InGaZnO4 (space group P2/m), F on O's site next to Li on Zn's site, Ga and Zn ordered in rows, charge +2, spin 1, on the O site with 3 In and 1 Zn at a mean 2.12 Å, about C1 symmetry by DD-PBE0 on HSE06 geometries => total fluorine spin population 0.01 electrons, total gallium spin population -0.04 electrons, total indium spin population -0.01 electrons, total lithium spin population -0.01 electrons, total oxygen spin population 2.03 electrons, total zinc spin population 0.01 electrons
Mo_4/SiO<sub>2</sub>(101) (α-cristobalite, 4.9 Si-CH<sub>3</sub> nm⁻²), most favorable adsorption geometry found, cluster unreacted with the surface by rev-vdW-DF2 (remark: the same calculation in r2SCAN+rVV10 missed its lab check; rests on an intact structure that is metastable against reacting with the surface; a cluster changed between flat and heaped in this method) => energy per atom to break the cluster up completely into isolated adatoms on the surface 2.95 eV, energy cost of splitting off one atom as an isolated adatom 4.73 eV, E_2 + E_2 − E<sub>N</sub> (adsorbed clusters, N the total number of atoms) 3.05 eV
gas-phase ion-pair formation e⁻ + Si(CH2Ph)F3 → SiF3⁻ + CH2Ph⁺ + e⁻ by PBE0-D3(BJ)//ωB97X-D3(BJ) (remark: not checked against measurements) => thermochemical threshold at 0 K 8.57 eV
wurtzite GaN (space group P6<sub>3</sub>mc), Mg<sub>Ga</sub>–Sc<sub>Ga</sub> center, charge -1, Cs symmetry, local vibrational mode: the highest of 3, in a phonon gap by RPBE at r2SCAN's lattice (remark: its lab check passed, but had no case like this) => ω<sub>harm</sub> 375 cm^-1
amorphous 1:1:4 indium-gallium-zinc oxide, Zn atom (bonded to 4 O at 1.94 to 2.09 Å) (the lower in coupling of 2 such), quenched sample no. 3, free of defects by r2SCAN meta-GGA (remark: such values missed their lab check; a learned potential made the glass) => ⁶⁷Zn C_Q 17.5 MHz, quadrupolar asymmetry parameter η<sub>Q</sub> 0.72
m-HfO<sub>2</sub>, point defect N<sub>i</sub>, charge 0, spin 1/2, about C1 symmetry, nucleus: Hf with 7 O at 2.07 to 2.30 Å and 1 N at 2.21 Å, 2.21 Å from the atom with the most spin by PBEsol on HSE06 geometries (remark: the isotropic part lacks core polarization) => isotropic hyperfine coupling constant of ¹⁷⁷Hf -10.4 MHz, dipolar ¹⁷⁷Hf hyperfine coupling constant T (A∥ = a<sub>iso</sub> + 2T) 0.22 MHz
clean (0001) facet of Ru, reaction HfCp(NMe2)3 → C11H22HfN3* + H* (by C-H scission; HfCp(NMe2)3 = (cyclopentadienyl)tris(dimethylamido)hafnium) at a full inhibitor layer of acetic acid (bound by AcOH → C2H3O2* + ½ H2; 7.6 per nm²), less one molecule per cell,, supercell area of 1.57 nm² by optB88-vdW//r2SCAN+rVV10 (remark: not checked against measurements; a product has no bond to the surface, and might desorb) => ΔE<sub>rxn</sub> (separated reactants → adsorbed products) 0.19 eV
gaseous GaC8H18NO in the saturated vapor over solid Ga2(C6H12NO)2(Me)4 (C6H12NO has SMILES CC([O-])=NC(C)(C)C), molecular crystal, space group P-1, hypothetical packing copied from the Al analogue by r2SCAN-D4//rev-vdW-DF2 (remark: the same calculation in rev-vdW-DF2 missed its lab check on differences between like compounds; melting and decomposition are ignored; this method overstates metal-organics' vapor pressures, on average over tenfold; a free molecule has an imaginary mode) => vapor mole fraction y<sub>i</sub> at P<sub>sat</sub> = 1 Torr 1
a bilayer of MoSSe (Se-Mo-S from the bottom) on MoSSe (S-Mo-Se from the bottom) in AbA BcB stacking, sites lettered from the bottom, anions in capitals, in an applied vertical field D/ε0, positive upward, atoms held fixed, steps are vacuum above minus below, without the applied field's own drop by rev-vdW-DF2 (remark: not checked against measurements) => potential jump in a 2 V/nm applied perpendicular field 2137.8 mV
BMe3 adsorbed on bare CoSi2(111), ending in a Si-Co-Si trilayer, not dissociated, surface concentration 0.91E14 cm-2 by r2SCAN+rVV10 => net charge of the adsorbed species by Bader partitioning -0.05 e, Δφ upon adsorption -0.14 eV
β-N<sub>4</sub>Si<sub>3</sub>, point defect Mg<sub>Si</sub>, neutral defect with 2 unpaired electrons, concentration 1 × 10²⁰ cm⁻³ by HSE06 (partly with r2SCAN force constants) + T-matrix and Boltzmann transport (remark: the same calculation in r2SCAN missed its lab check; leaves out scattering by the defect's spin or reorientation; this method makes the pure crystal's conductivity far too high; the force constants are rough) => κ<sub>lat</sub> perpendicular to c at 300 K 57.5 W/mK, κ<sub>ph</sub>(300 K) along c 101 W/mK
vacancy-compensated Yb-doped Hf<sub>0.5</sub>Zr<sub>0.5</sub>O<sub>2</sub> (monoclinic, P21/c) with 6.25% Yb on cation sites and 1.56% vacancies on O sites, 0 GPa, Hf<sub>15</sub>Zr<sub>15</sub>Yb<sub>2</sub>O<sub>63</sub> quasirandom supercell, single configuration by r2SCAN+rVV10 => monoclinic β angle 99.1 deg, volume per cation site 34.94 Å³
W_Zr in free-standing monolayer 1T-ZrS<sub>2</sub> by r2SCAN+rVV10 (remark: a lower bound, as the guest's own compounds aren't counted; not checked against measurements) => neutral dopant formation energy in Zr-rich conditions with bcc W as the dopant reference 4.57 eV, neutral dopant formation energy in S-rich conditions with bcc W as the dopant reference -0.62 eV
P atom inserted into amorphous Ta<sub>36</sub>Si<sub>14</sub>N<sub>50</sub>, inserted into the largest voids, then relaxed, average over sites by r2SCAN meta-GGA (remark: a learned potential made the glass) => atoms-in-molecules (AIM) charge on P in its relaxed site -0.65 e, atomic volume of P at its relaxed site from Bader analysis 19.1 Å³, P magnetic moment at the energy minimum 0.0 μ_B, nearest-neighbour distance from P at its equilibrium position 1.99 angstrom
amorphous 5:1:6 indium-gallium-zinc oxide, O atom (bonded to 2 In and 2 Zn; 3.77 Å from the defect) at interstitial H (charge -1; as a hydroxyl; nearest metals Zn at 2.3 Å, Zn at 2.3 Å, Zn at 2.5 Å, In at 2.6 Å and Ga at 2.7 Å) by LAK on r2SCAN geometries (remark: such values missed their lab check; a learned potential made the glass; it may ionize in a larger cell; metals trap two of the electrons, and in HSE06 such forms are almost never as stable as charge +1; includes a lasting rearrangement of the glass; the sign means little, as η is near 1) => nuclear quadrupole coupling constant C_Q of ¹⁷O 0.92 MHz
beta-Ga<sub>2</sub>O<sub>3</sub>, point defect Fe<sub>Ga</sub>, charge 0, spin 5/2, on the Ga site with 6 O at a mean 2.00 Å, about Cs symmetry, nucleus: Ga with 4 O at 1.83 to 1.86 Å, 3.3 Å from the atom with the most spin, mean of 2 alike by HSE06 hybrid DFT (remark: the isotropic part lacks core polarization) => ⁶⁹Ga isotropic hyperfine coupling 5.01 MHz, ⁶⁹Ga anisotropic hyperfine parameter b (A∥ = a + 2b) 0.74 MHz
H_i in an a-Ta<sub>2</sub>O<sub>5</sub> stack between TiN(001) electrodes with 5.2 O/nm² in excess, d = 2.4 Å from the electrode's outermost plane, interface 1, 8.6×10¹³ cm^-2 by LAK (remark: one site in one model) => electron transfer to the electrode from the defect (QTAIM/Bader), number of electrons 0.32, net atomic charge of H from Bader analysis 0.60 e
HCHO adsorbed on the Al/Rh termination of RhAl(110) by optB88-vdW//rev-vdW-DF2 (remark: the same calculation in rev-vdW-DF2 missed its lab check on binding energies) => ΔG<sub>ads</sub> (harmonic approximation, 200 °C, 10 Pa) 0.08 eV, ΔG<sub>ads</sub> (harmonic approximation, 300 °C, 10 Pa) 0.34 eV, ΔG<sub>ads</sub> (harmonic approximation, 400 °C, 10 Pa) 0.59 eV
WCp2 adsorbed on W(110) by optB88-vdW//rev-vdW-DF2 (remark: the same calculation in rev-vdW-DF2 missed its lab check) => ΔE<sub>f</sub> (vs. W(s), CH<sub>4</sub>(g), H<sub>2</sub>(g)) 8.48 eV
HfO<sub>2</sub> on SiO<sub>2</sub> (both amorphous), O atom (bonded to 3 Hf at 2.03 to 2.11 Å; 5.2 Å into the amorphous HfO2 from the interface) in a stack by HSE06 ΔSCF (remark: atoms' shifts narrowly missed their lab check; one small model of the interface) => ΔBE(O 1s) vs. the amorphous HfO<sub>2</sub> interior mean 0.35 eV
zincblende GeSi, point defect B<sub>Si</sub>, ordered approximant, net defect charge -1 e, 1×10²⁶ defects/m³, e-ph scattering omitted by HSE06 (partly with r2SCAN force constants) + T-matrix and Boltzmann transport (remark: the same calculation in r2SCAN missed its lab check on dopants that give free carriers; the real, disordered material conducts heat much less well) => average inverse relaxation time for phonon-defect scattering at 0.5 THz (force-constant change ΔK only) 0.00048 ns⁻¹, average inverse relaxation time for phonon-defect scattering at 1 THz (force-constant change ΔK only) 0.010 ns⁻¹, average inverse relaxation time for phonon-defect scattering at 1.5 THz (force-constant change ΔK only) 0.077 ns⁻¹, average inverse relaxation time for phonon-defect scattering at 2 THz (force-constant change ΔK only) 0.44 ns⁻¹, average inverse relaxation time for phonon-defect scattering at 3 THz (force-constant change ΔK only) 11 ns⁻¹, average inverse relaxation time for phonon-defect scattering at 4 THz (force-constant change ΔK only) 32 ns⁻¹
RuSi (space group Pm-3m), V_Si–H complex, H with 2 Ru and 2 Si neighbors by PBEsol on rescaled r2SCAN geometries (remark: not checked against measurements) => interstitial H–vacancy binding energy without zero-point correction (positive = attractive) 1.26 eV, H–vacancy binding energy (relative to interstitial H, positive for attraction, with r2SCAN ZPE correction) 1.32 eV
Si<sub>2</sub>Cl<sub>6</sub> on the unpassivated, Ti-terminated (111) surface of TiN, not dissociated, surface concentration 1.08E14 cm-2 by r2SCAN+rVV10 (remark: the slab's magnetism is unchecked; the slab's magnetism is probably much exaggerated; at best metastable, as a reacted form is lower in r2SCAN+rVV10) => net charge of the adsorbed species by Bader partitioning -0.42 e, Δφ upon adsorption -0.96 eV, modulus of the adsorbate's Hirshfeld-projected spin magnetic moment 0.38 μ_B
tetragonal BaTiO<sub>3</sub>(001) thin film (space group P4mm) with palladium (001) top and bottom electrodes shorted together, 16 cation planes thick, ending in TiO2 below and BaO above, fcc Pd strained to fit the film, abrupt single-domain model, polarized toward the top interface, planes counted from the interface that the polarization points away from by r2SCAN+rVV10 (remark: not checked against measurements) => out-of-plane polar off-centering of cations relative to anions in cation plane 7 0.15 angstrom, out-of-plane polar off-centering of cations relative to anions in cation plane 8 0.13 angstrom, out-of-plane polar off-centering of cations relative to anions in cation plane 9 0.15 angstrom, out-of-plane polar off-centering of cations relative to anions in cation plane 10 0.13 angstrom, out-of-plane polar off-centering of cations relative to anions in cation plane 11 0.15 angstrom, out-of-plane polar off-centering of cations relative to anions in cation plane 12 0.13 angstrom